{"compound": "Ti2Ga3 intermetallic", "space_group": "P4/m", "system": "(100) surface plane, 21.7 Å slab", "method": "DFT (PBEsol)", "surface energy σ [J m-2]": 1.76}